Simulation summary

CsRb2CuCl5 in Ibam / r2SCAN+rVV10 / theoretical band-gap energy: 0.68 eV
CaTiOsO6 in C2 / HSE06 / theoretical band-gap energy: 1.48 eV
C19H15N3 in P-1 / r2SCAN+rVV10 / theoretical band-gap energy: 3.01 eV
V3O2(BO3) in P21212 / HSE06 / theoretical band-gap energy: 1.24 eV
Ba2Ca3Sb4 in P21/c / HSE06 / theoretical band-gap energy: 0.99 eV
LiNi6O6F in I4/mmm / r2SCAN+U / theoretical band-gap energy: 3.38 eV
RbInP2O7 (rubidium indium pyrophosphate) in P21/c / HSE06 / theoretical band-gap energy: 6.01 eV
NiPt3Si4 in P21/m / r2SCAN / theoretical band-gap energy: 0.00 eV